Computed values

Crystal & Functional & Remark & Segregation energy from the same defect in bulk NiAl (negative if bound) [eV] \\
\hline
substitutional W–V_Ni pair diffusion along the Σ3 (112)[1-10] symmetric tilt grain boundary in CsCl-type NiAl & r2SCAN & not checked against measurements & -0.51 \\